DFT results

crystal; symmetry; method; remark; energy of mixing from Ba2SnTe3 and Sr2SnTe3 in the P-3m1 structure [meV/atom]
ordered Ba0.5Sr1.5SnTe3; Cm, monoclinic; HISS; doubtful: it includes the strain energy of another functional's geometry; 2.645